Within DFT-PBEsol, BPd3Sr (space group Imma, orthorhombic) is found to have a formation energy from the elements of -0.5 eV atom⁻¹. Within r²SCAN-L, BaBiO6SnSr (space group F-43m, cubic) is found to have a V/N of 15 Å³/atom. Within DFT-HSE06, Cd2Pb2SeTe3 (space group Fmm2) is found to have a formation energy from the elements of -0.4 eV atom⁻¹. Within DFT-r2SCAN, Ag2BaSe3SnTe (space group P1, triclinic) ((001) plane strained biaxially by -3%, remaining dimensions unchanged) is found to have a median energy of optical excitations of 4.362 eV, a strain energy E_s of 12.53 meV per atom and an avg. in-plane stress (+ = tension) of -2.257 GPa. zinc-blende GaN (space group F-43m) (+1.6% uniaxial strain along [110], other dimensions held) was studied in DFT-PBEsol, where its theoretical minimum direct energy gap equals 1.591 eV. As measured, unstrained GaN (zincblende, F-43m) has a band gap of 3.3 eV (low temperature). Within mBJ, ordered Cs0.25Rb0.25K0.5CaBi (space group I4mm, tetragonal) is found to have a theoretical minimum direct energy gap of 1.952 eV. Cr3O3S2Sr2 (space group Pbam, orthorhombic) was studied in DFT-PBEsol, where its density of states N(E) averaged over approximately E_F ± 0.4 eV equals 0.348 states/eV per atom, its spin polarisation near the Fermi level equals 19.02 % and its largest local spin magnetic moment μ_spin equals 3.481 μ_B. C8H8N2O2 (space group C2/c, monoclinic) was studied in r²SCAN+D4, where its theoretical bandgap energy equals 2.6 eV.